- SnZr2SiO8 (space group I-4m2, tetragonal): PBE harmonic average of the effective mass of holes over crystal directions 3.528 mₑ